TM run on (110)-oriented HfZrBi surface (I4mm), film 7.9 angstroms in thickness finished: calculated bandgap = 0.00 eV
DFT-HSE06 run on (110)-oriented ZrAuZn2 surface (F-43m), film 9.1 angstroms in thickness finished: calculated bandgap = 0.00 eV
HSEsol run on Mg4Pt2Ag (R-3m), (0001) surface, 14.2 Å film finished: calculated bandgap = 0.00 eV
DFT-HSE06 run on (110)-oriented Ti4Ta4W3 surface (C2/m), film 13.4 angstroms in thickness finished: calculated bandgap = 0.00 eV
DFT-HSE06 run on (10-10)-oriented Cs2ScCoBr6 surface (P-3m1), film 6.6 angstroms in thickness finished: calculated bandgap = 2.07 eV
DFT-HSE06 run on (100)-oriented Co2AgCu surface (I4/mmm), film 5.3 angstroms in thickness finished: calculated bandgap = 0.00 eV
vdW-DF-cx run on AlTe (C2/m) finished: calculated bandgap = 1.54 eV
HSEsol run on (100)-oriented Nb2WTiO8 surface (Cmmm), film 10.2 angstroms in thickness finished: calculated bandgap = 0.00 eV
MGGAC run on (100)-oriented TaAsTe surface (Immm), film 5.4 angstroms in thickness finished: calculated bandgap = 0.00 eV
HISS run on (10-10)-oriented Cs3ClBr2 surface (P-3m1), film 8.7 angstroms in thickness finished: calculated bandgap = 4.59 eV
DFT-HSE06 run on (0001)-oriented SrAg2S2 surface (P-3m1), film 20.7 angstroms in thickness finished: calculated bandgap = 1.76 eV
DFT-HSE06 run on (100)-oriented ZrPd6Au2 surface (C2/m), film 12.6 angstroms in thickness finished: calculated bandgap = 0.00 eV